DFT results

formula; symmetry; method; result
AlZnTi; P6̄m2; GGA-PBEsol; "electronic DOS in a window of about ±0.2 eV centered on the Fermi energy 0.454 states/eV per atom; mean magnitude of the group velocity on the Fermi surface 3.515 10⁵ m/s; modulus of rigidity (Hill average) 87.71 GPa; Hill Young's modulus EH 211.2 GPa; C11 235.5 GPa; C12 74.01 GPa"
InTi₃N; Cmmm; GGA-PBEsol; compression modulus 139 GPa